Calculated properties

optPBE-vdW run on Ag₄Cl₂IBr [I-4] finished: E_f = -0.53 eV atom⁻¹
DFT (PBEsol) run on ScBiO₃ [Pnma], (001) surface plane, 11.1 Å thin film finished: ionization potential = 5.03 eV
r2SCAN meta-GGA run on TiNbWAl₉ [Cm], Nb-site Hf (Hf_Nb), substituted fraction x = 1/5 finished: a = 9.299 Å, unit cell dimension b = 3.812 Å, c lattice constant = 11.42 Å, average of the 12 shortest interatomic distances from the doping site = 2.824 Å, volume change per atom = 0.556 %
r2SCAN meta-GGA run on Ag₂HgSiS₃Te [Cm], (010) surface plane, 4.0 Å thin film finished: CBM depth below vacuum = 4.06 eV
r2SCAN meta-GGA run on Y₂Pt₉Sb [P4/mmm] finished: DOS within ~0.4 eV of EF = 0.476 states/eV per atom
r2SCAN meta-GGA run on TiCu₃Te₃Se [R3m], Te-site P (P_Te), substituted fraction x = 1/12 finished: a = 8.273 Å, c lattice constant = 9.969 Å, average of the 4 shortest interatomic distances from the doping site = 2.302 Å, volume change per atom = -1.851 %
r²SCAN+rVV10 run on TiNiCu₂ [P2₁/m], (010) surface plane, 5.6 Å thin film finished: computed VBM–CBM gap = 0.00 eV
DFT-LDA run on Ti8C4N3O [R-3m] finished: DOS within ~0.4 eV of EF = 0.339 states/eV per atom